DFT results

bare (111)-oriented Cu, gain peak (mostly the antisymmetric deformation of CH3 bonded to N) in the infrared difference spectrum (after less before, reacting groups only, field normal to the surface, 20 cm-1 line width) of the step SiMe3(NMe2) → SiMe3* + NMe2*, cell area 0.9 nm² by r2SCAN+rVV10 (remark: not checked against measurements; the product may have lower forms) -> ΔIIR gained per cell (equal-height single line) 2.9 km/mol
hydrogen-terminated silicon (111) with one hydrogen atom on every surface atom, gain peak (mostly the symmetric C-H stretch of CH3 bonded to Si) in the infrared difference spectrum (after less before, reacting groups only, field normal to the surface, 20 cm-1 line width) of the step Si-H* + SiMe3(NMe2) → Si-SiMe3* + HNMe2, cell area 1.2 nm² by r2SCAN+rVV10 (remark: not checked against measurements; the product may have lower forms) -> ΔIIR gained per cell (equal-height single line) 11 km/mol
Si0.5Ge0.5(100) with OH bonded to each dimer's Si and H bonded to its Ge, alternating from side to side along the dimer row, gain peak (mostly the antisymmetric C-H stretch of CH3 bonded to N; the higher in wavenumber of 2 such) in the infrared difference spectrum (after less before, reacting groups only, field normal to the surface, 20 cm-1 line width) of the step O-H* + Hf(NMe2)4 → O-Hf(NMe2)3* + HNMe2, cell area 1.2 nm² by r2SCAN+rVV10 (remark: not checked against measurements; one random arrangement of the alloy; the product may have lower forms) -> ΔIIR gained per cell (equal-height single line) 6.8 km/mol
(101) surface of α-cristobalite SiO2 with 4.9 Q³ silanols/nm², gain peak (mostly the O-H stretch of hydrogen-bonded OH bonded to Si; the higher in wavenumber of 2 such) in the infrared difference spectrum (after less before, reacting groups only, field normal to the surface, 20 cm-1 line width) of the step Hf-O-H* + GaMe3 → Hf-O-GaMe2* + CH4 (earlier: HfCl4 binds at O-H and loses Cl as HCl, then H2O replaces the grafted group's Cl with OH, releasing HCl (three times)), cell area 1.6 nm² by r2SCAN+rVV10 (remark: not checked against measurements; the product may have lower forms) -> ΔIIR gained per cell (equal-height single line) 180 km/mol
zinc-blende ZnS(110) slab bearing two intact H2S, one SH and one H for every three surface Zn atoms, gain peak (mostly the antisymmetric deformation of CH3 bonded to Si; the lower in wavenumber of 2 such) in the infrared difference spectrum (after less before, reacting groups only, field normal to the surface, 20 cm-1 line width) of the step S-H* + SiMe3(NMe2) → S-SiMe3* + HNMe2, cell area 1.2 nm² by r2SCAN+rVV10 (remark: not checked against measurements; the product may have lower forms) -> ΔIIR gained per cell (equal-height single line) 3.8 km/mol
Ir(111) with 0.25 ML of O in fcc hollows, (2×2), gain peak (mostly the O-H stretch of weakly hydrogen-bonded OH bonded to two Ir) in the infrared difference spectrum (after less before, reacting groups only, field normal to the surface, 20 cm-1 line width) of the step RuCp2 → C10H9Ru* + H* (RuCp2 dissociates at a C-H bond of a ring), cell area 1.0 nm² by r2SCAN+rVV10 (remark: not checked against measurements; the product may have lower forms) -> ΔIIR gained per cell (equal-height single line) 22 km/mol
NH2/NH-terminated β-Si3N4(0001) (6.0 NH2 nm⁻², 6.0 NH nm⁻²), gain peak (mostly the wag of CH2 bonded to two C) in the infrared difference spectrum (after less before, reacting groups only, field normal to the surface, 20 cm-1 line width) of the step N-H* + Ru(EtCp)(dmpd) → N-Ru(EtCp)* + Hdmpd (dmpd = 2,4-dimethylpentadienyl), cell area 1.5 nm² by r2SCAN+rVV10 (remark: not checked against measurements; the product may have lower forms) -> ΔIIR gained per cell (equal-height single line) 4.9 km/mol
bare AlN(10-10) surface, gain peak (mostly the symmetric C-H stretch of CH3 bonded to N) in the infrared difference spectrum (after less before, reacting groups only, field normal to the surface, 20 cm-1 line width) of the step Hf(NMe2)4 → Hf(NMe2)3* + NMe2*, cell area 0.9 nm² by r2SCAN+rVV10 (remark: not checked against measurements; the product may have lower forms) -> ΔIIR gained per cell (equal-height single line) 76 km/mol